Within RPBE + Boltzmann transport, LuOs2Si2 (I4/mmm) (remark: the same calculation in r2SCAN missed its lab check) is found to have an electron mean free path at 295 K, as ρλ over the phonon-limited resistivity (along a) of 6.21 nm, an electron mean free path at 295 K, as ρλ over the phonon-limited resistivity (along c) of 5.48 nm, a current-weighted electron mean free path at 295 K (along a) of 6.83 nm and a current-weighted electron mean free path at 295 K (along c) of 5.82 nm.
LiPd2Sn (Fm-3m) was studied in r²SCAN + Boltzmann transport (remark: this method missed its lab check; the phonons aren't converged; the lattice has imaginary phonons at 295 K in one or more functionals), where its electron mean free path at 295 K, as ρλ over the phonon-limited resistivity equals 9.14 nm and its current-weighted electron mean free path at 295 K equals 11.6 nm.